Calculated properties

With HSE06, we obtain for Ba2FeTaO6 (P4/mmm) a largest spin moment on one atom of 4.232 μB.

Calculations on a neutral Sb vacancy (site 2 of 2) in In2Ga4P3Sb3 (Pmm2) (24-atom cell, from the pure elements) with SevenNet-l3i5 (machine-learned potential) yield a formation energy of 1.27 eV.